Computed values

HSE12 gives Ta2N (P-31m) (+1.2% uniaxial strain along [1-100]) an electronic DOS in a window of about ±0.2 eV centered on the Fermi energy of 0.237 states/eV per atom, a strain energy per atom of 2.188 meV/atom and a uniaxial normal stress (compression negative) of 4.859 GPa.

LDA gives CsTlLi2Br4 (I-42m) a hole effective mass (harmonic mean over directions) of 1.497 mₑ.

rVV10 gives C7H3F2N (P2_1/m, monoclinic) (external pressure of 1.5 GPa) a conduction-band effective mass of 2.02 mₑ.

TM predicts that ZrRuSi (P-62m) has an electronic DOS in a window of about ±0.2 eV centered on the Fermi energy of 0.464 states/eV per atom.

rev-vdW-DF2 predicts that GeIBr2 (C2/m, monoclinic) has a theoretical energy band gap of 1.82 eV.

r²SCAN predicts that Sr2Bi2S7 (Imma, orthorhombic) (external pressure of 8 GPa) has a theoretical energy band gap of 0.00 eV.

r²SCAN predicts that ScHf5N6 (C2/m, monoclinic) (external pressure of 4 GPa) has an a of 5.497 Å, a b-axis length of 9.514 Å, a cell parameter along the c axis of 5.496 Å, a mass density of 12.52 g/cm^3, an average nearest-neighbor distance of 2.238 Å and an average nearest-neighbor distance at the 6-coordinate Hf site of 2.242 Å.

HISS+SOC predicts that ordered PbZnS0.5Se1.5 (R3m, rhombohedral) (at the lattice parameters of Pb2Cd2SSe3) has a theoretical minimum vertical band gap of 1.603 eV.

r²SCAN+rVV10 gives Nb3MoSe2Te6 (P3m1, trigonal) a V/N of 25.6 A^3/atom.

MACE-MPA-0 (machine-learned potential) gives InSb2Se4 (Cm, monoclinic) (ordered, space group Cm) (remark: doubtful: it includes the strain energy of another functional's geometry) an energy difference ΔE with respect to the C2/m arrangement having 40% dissimilar-atom pairs of 5.134 meV/atom.

rev-vdW-DF2 predicts that AgInS (Ima2, orthorhombic) (remark: doubtful: it relaxed to a cell whose proportions differ from the given one's by over 8%) has a spectral reflectance at 589 nm of 41.00 %, an index of refraction n for 589 nm light of 3.137, an extinction coefficient κ (λ = 589 nm) of 2.038, an index of refraction n for 193 nm light of 1.204 and an extinction coefficient κ (λ = 193 nm) of 1.723.

PBEsol predicts that Ag3InGa2Se6 (C2/m, monoclinic) has a V/N of 20.3 A^3/atom.

MACE-MPA-0 (machine-learned potential) gives SrTiNiAs2 (F222, orthorhombic) a VRH shear modulus G of 23.53 GPa, a polycrystalline Young's modulus (Hill) of 62.22 GPa, a max. Γ phonon freq. (computed cell) of 275.2 cm⁻¹, an E − E(I-4m2 ordering) of 55.55 meV/atom, a ν_VRH of 0.322 and a longitudinal wave speed cL in a polycrystal of 4.021 km/s.

PBEsol gives Ti6GaSi (P-6m2, hexagonal) an electronic DOS in a window of about ±0.2 eV centered on the Fermi energy of 0.745 states/eV per atom.

HSE06 gives RbAlBiH (R3m, rhombohedral) a heat of formation of -0.32 eV/atom.

WC gives Ni2AlB2 (Cmmm, orthorhombic) (remark: doubtful: it includes the strain energy of another functional's geometry) a heat of formation of -0.25 eV/atom.